Simulation summary

V₄SiSb₂(101) slab (I4/mcm, tetragonal), slab thickness = 10.5 Å; WC; calculated band-gap energy: 0.00 eV
Cd₂Zn₂RhY (Imm2, orthorhombic); r2SCAN (remark: doubtful: the cell and its end members may not have kept one structure); mixing enthalpy with respect to F-43m YRhZn₄ and F-43m YRhCd₄: 41.23 meV atom⁻¹
CaSrSb(100) slab (I4/mmm, tetragonal), slab thickness = 4.8 Å; HSE12s; calculated band-gap energy: 0.40 eV
delta-SnAu (P6₃/mmc, hexagonal), point defect Si_Au, site fraction 1/16; r2SCAN; a: 4.377 Å; cell parameter along the c axis: 5.543 Å; mean dopant–neighbour distance over the 8 closest atoms: 2.827 Å; volume change per atom: -0.049 %
MnCo2Ga3 (P4/mmm), (110) surface, 5.9 Å film; PET-OMat-S (machine-learned potential); surface energy γ: 1.39 J/m2
double perovskite PtCoLa₂O₆; optB88-vdW; net spin moment: 0.30 μB/atom
La2MnRh4Ge3 (P-4m2), neutral Mn-on-La antisite, 30-atom cell; r2SCAN (remark: not the ground state); average outward displacement of the defect's nearest neighbors: -0.048 Å; maximum change in position of a host atom: 0.163 Å
alpha-PbO₂(010) slab, slab thickness = 8.9 Å; HSE06; calculated band-gap energy: 1.36 eV [experimental value: bulk PbO2 (β, P42/mnm): optical gap = 1.7 eV]
BaAl2S2Se2 (Cccm), As substituting for Se, 25% As; HSE06; a: 6.117 Å; lattice constant b: 11.24 Å; cell parameter along the c axis: 11.31 Å; mean dopant–neighbour distance over the 2 closest atoms: 2.461 Å; volume change per atom: 0.528 %
In₂PdIrBa (P4/nmm, tetragonal), neutral point defect In_Ir, pure-element reservoirs, 30-atom supercell; r2SCAN+rVV10; ΔE_f: -0.11 eV
NiF₃(11-20) slab (R-3, rhombohedral), slab thickness = 9.6 Å; HSE06; electron affinity: 8.76 eV
AgScY₂(110) slab (P4/mmm, tetragonal), slab thickness = 4.9 Å; PBEsol; work function: 2.89 eV
Hf3Mn2Pd (P4/mmm); SevenNet-l3i5 (machine-learned potential); formation energy per atom: -0.39 eV per atom
Sn₂GeTe₄ (P-1, triclinic), point defect Al_Sn, site fraction 1/10; HSE06; N(E) within ~0.4 eV of E_F: 0.297 states/eV per atom
MoB (I41/amd), (100) surface, 4.7 Å film; r2SCAN+SOC; calculated band-gap energy: 0.00 eV [experimental value: bulk MoB (α, I41/amd): band gap = 0 eV (metallic, no gap)]
Ga₇PdY₂ (P4mm, tetragonal), neutral point defect Gaᵢ, pure-element reservoirs, 30-atom supercell; r2SCAN; ΔE_f: 2.48 eV
Hf₂B₃(100) slab (Cmcm, orthorhombic), slab thickness = 6.9 Å; optPBE-vdW; work function: 4.69 eV
Sn₂AgTeSe₃ (R-3m, rhombohedral), neutral point defect Sn_Te, pure-element reservoirs, 28-atom supercell; PBEsol+D3(BJ) (remark: doubtful: it includes the strain energy of another functional's geometry); ΔE_f: 0.64 eV
Ti3Cu4Al2 (P-3m1), Ga substituting for Al, 1 in 8; PBEsol; N(E) within ~0.4 eV of E_F: 0.609 states/eV per atom; spin polarization around the Fermi energy: 12.77 %; total spin magnetic moment of the cell: 5.015 μB; maximum local spin moment: 0.528 μB
MoTi₅C₆(010) slab (C2/m, monoclinic), slab thickness = 9.1 Å; r2SCAN; surface energy γ: 3.62 J/m2
Si5C7 (Pmm2), neutral Si vacancy (site 2 of 5), 48-atom cell, Si-rich; HSE06 (remark: doubtful: it includes the strain energy of another functional's geometry); ΔE_f: -1.11 eV
NiPt₂Mg (P4/mmm, tetragonal), neutral point defect Pt_Ni, 32-site supercell; PBEsol; N(E) within ~0.4 eV of E_F: 0.914 states/eV per atom; spin polarization around the Fermi energy: -9.14 %; total spin magnetic moment of the cell: 4.236 μB; maximum local spin moment: 0.494 μB
SnCsFBr₂ (P2₁/m, monoclinic); PET-MAD-S 1.6 (machine-learned potential); atomic volume: 31.7 Å^3/atom
InAgAu₄ (P2/m, monoclinic); PBEsol; N(E) within ~0.4 eV of E_F: 0.294 states/eV per atom